Simulation summary

V4Ni (C2/m), on the lattice of V4Rh; r2SCAN+rVV10; DOS within ~0.2 eV of EF 1.333 states/eV per atom
tetragonal PPt5Sn (P4/mmm, No. 123); vdW-DF3-opt1; DOS within ~0.2 eV of EF 0.365 states/eV per atom
tetragonal Pd8Te (I4/mmm, No. 139), [001] axis strained uniaxially by +1%; HSE06; DOS within ~0.2 eV of EF 0.573 states/eV per atom; energy relative to the unstrained structure 0.393 meV atom⁻¹; σ (uniaxial, tension positive) 0.867 GPa
orthorhombic C2TiW2 (Immm, No. 71); AM05; DOS within ~0.2 eV of EF 0.419 states/eV per atom
B2 NiAl (Pm-3m), +2.25% shear strain between [001] and [110]; HSE06; DOS within ~0.2 eV of EF 0.300 states/eV per atom; average Fermi velocity 9.633 10⁵ m/s; energy relative to the unstrained structure 2.277 meV atom⁻¹; shearing stress (τ) 2.752 GPa
trigonal As2Ga3N (P3m1, No. 156); HSEsol; DOS within ~0.2 eV of EF 0.063 states/eV per atom
cubic HfInIr2 (Fm-3m, No. 225); r2SCAN+rVV10; DOS within ~0.2 eV of EF 0.910 states/eV per atom; average Fermi velocity 3.312 10⁵ m/s
hexagonal C2GaSnV4 (P-6m2, No. 187); AM05; DOS within ~0.2 eV of EF 0.621 states/eV per atom